DFT results

According to r²SCAN, Ga2Rh2Sr (Fddd) has a states at the Fermi level of 0.017 per eV per atom.